Calculated properties

α-gallia (R-3c, rhombohedral), substitutional Zn impurity at the Ga site, charge -1, no free-carrier scattering, 1e20 defects/cm³ | PBEsol (partly with r2SCAN force constants) + T-matrix and Boltzmann transport (remark: the same calculation in r2SCAN missed its lab check on dopants that give free carriers; the defect's scattering is probably a little low) | κL (⊥ c, 300 K): 14.7 W/(m·K) | lattice thermal conductivity along the c axis at 300 K: 15.2 W/(m·K)
MgO (Fm-3m), interstitial As, charge +3, no free-carrier scattering | HSE06 (partly with r2SCAN force constants) + T-matrix and Boltzmann transport (remark: the same calculation in r2SCAN missed its lab check on dopants that give free carriers; the defect's scattering is probably a little low) | phonon thermal conductivity at 300 K and a defect density of 1 × 10¹⁷ cm⁻³: 54.8 W/(m·K) | κ_lat(300 K) at a defect concentration of 1×10¹⁸ cm⁻³: 54.2 W/(m·K) | lattice thermal conductivity (LTC) with 1 × 10^19 defects/cm^3 at T = 300 K: 49.2 W/(m·K) | lattice thermal conductivity (LTC) with 1 × 10^20 defects/cm^3 at T = 300 K: 29.3 W/(m·K) | phonon thermal conductivity at 300 K and a defect density of 1 × 10²¹ cm⁻³: 10.7 W/(m·K)
cubic BAs (F-43m), interstitial C, charge +1, 1 unpaired electron, no free-carrier scattering, 1e20 defects/cm³ | HSE06 (partly with r2SCAN force constants) + T-matrix and Boltzmann transport (remark: the same calculation in r2SCAN missed its lab check on dopants that give free carriers; leaves out scattering by the defect's spin or reorientation; from a small supercell, whose images affect the defect strongly) | lattice thermal conductivity κL at 300 K with the defect modeled as a massless force-constant perturbation: 166 W/(m·K)
ZnInGaO4 (IGZO) (R3m, rhombohedral), substitutional P impurity at the O site, ordered model, (3 Ga + 1 Zn)-coordinated O site, charge +1, P relaxed off the site, no free-carrier scattering, 1e20 defects/cm³, averaged over directions | PBEsol (partly with r2SCAN force constants) + T-matrix and Boltzmann transport (remark: the same calculation in r2SCAN missed its lab check on dopants that give free carriers; the defect's scattering is probably a little low; the real, disordered material conducts heat much less well) | lattice thermal conductivity at 300 K with defect scattering from force-constant changes only: 17.7 W/(m·K)
wurtzite zinc(II) oxide, substitutional Na impurity at the Zn site, charge -1, no free-carrier scattering, 1e20 defects/cm³ | r2SCAN + T-matrix and Boltzmann transport (remark: this method missed its lab check on dopants that give free carriers; the defect's scattering is probably a little low) | κL (⊥ c, 300 K): 38.7 W/(m·K) | lattice thermal conductivity along the c axis at 300 K: 41.8 W/(m·K)
cubic boron nitride, Li interstitial defect, charge +1, no free-carrier scattering, 1e20 defects/cm³ | r2SCAN + T-matrix and Boltzmann transport (remark: this method missed its lab check on dopants that give free carriers; the defect's scattering is probably a little low) | lattice thermal conductivity κL at 300 K with the defect modeled as a massless force-constant perturbation: 637 W/(m·K)
zinc-blende InP (F-43m), B on P's site, charge -2, no free-carrier scattering, 1e20 defects/cm³ | HSE06 (partly with r2SCAN force constants) + T-matrix and Boltzmann transport (remark: the same calculation in r2SCAN missed its lab check on dopants that give free carriers; the defect's scattering is probably a little low) | lattice contribution to thermal conductivity at 300 K including boundary scattering with Lb = 20 nm: 4.12 W/(m·K) | lattice contribution to thermal conductivity at 300 K including boundary scattering with Lb = 100 nm: 10.2 W/(m·K) | lattice contribution to thermal conductivity at 300 K including boundary scattering with Lb = 1000 nm: 24.5 W/(m·K)
4H-SiC (P63mc), interstitial Fe, 4H polytype, charge -2, no free-carrier scattering, averaged over directions | HSE06 (partly with r2SCAN force constants) + T-matrix and Boltzmann transport (remark: the same calculation in r2SCAN missed its lab check on dopants that give free carriers; the defect's scattering is probably a little low; rough, as it's largely extrapolated to long waves; from a small supercell, whose images affect the defect strongly) | phonon thermal conductivity at 300 K and a defect density of 1 × 10²¹ cm⁻³: 81.6 W/(m·K)
wurtzite GaN (P63mc), Ba on Ga's site, charge -1, no free-carrier scattering, 1e20 defects/cm³ | HSE06 (partly with r2SCAN force constants) + T-matrix and Boltzmann transport (remark: the same calculation in r2SCAN missed its lab check on dopants that give free carriers; the defect's scattering is probably a little low; from a small supercell, whose images affect the defect strongly) | κL (⊥ c, 300 K): 83.8 W/(m·K) | lattice thermal conductivity along the c axis at 300 K: 79.9 W/(m·K)
C (Fd-3m), Y on C's site, charge -1, no free-carrier scattering | HSE06 (partly with r2SCAN force constants) + T-matrix and Boltzmann transport (remark: the same calculation in r2SCAN missed its lab check on dopants that give free carriers; rough, as it's largely extrapolated to long waves; from a small supercell, whose images affect the defect strongly) | phonon thermal conductivity at 300 K and a defect density of 1 × 10²¹ cm⁻³: 82.5 W/(m·K)
wurtzite indium(III) nitride (P63mc, hexagonal), substitutional Zn impurity at the In site, charge -1, no free-carrier scattering, 1e20 defects/cm³, averaged over directions | HSE06 (partly with r2SCAN force constants) + T-matrix and Boltzmann transport (remark: the same calculation in r2SCAN missed its lab check on dopants that give free carriers; the defect's scattering is probably a little low) | lattice contribution to thermal conductivity at 300 K including boundary scattering with Lb = 20 nm: 11.8 W/(m·K) | lattice contribution to thermal conductivity at 300 K including boundary scattering with Lb = 100 nm: 30.2 W/(m·K) | lattice contribution to thermal conductivity at 300 K including boundary scattering with Lb = 1000 nm: 63.9 W/(m·K)
corundum (aluminium oxide), substitutional Ag impurity at the Al site, charge -2, Ag relaxed off the site, no free-carrier scattering, averaged over directions | PBEsol (partly with r2SCAN force constants) + T-matrix and Boltzmann transport (remark: the same calculation in r2SCAN missed its lab check on dopants that give free carriers; the defect's scattering is probably a little low; may not be converged in the phonon mesh) | phonon thermal conductivity at 300 K and a defect density of 1 × 10¹⁷ cm⁻³: 36.4 W/(m·K) | κ_lat(300 K) at a defect concentration of 1×10¹⁸ cm⁻³: 36.1 W/(m·K) | lattice thermal conductivity (LTC) with 1 × 10^19 defects/cm^3 at T = 300 K: 33.8 W/(m·K) | lattice thermal conductivity (LTC) with 1 × 10^20 defects/cm^3 at T = 300 K: 24.1 W/(m·K) | phonon thermal conductivity at 300 K and a defect density of 1 × 10²¹ cm⁻³: 10.2 W/(m·K)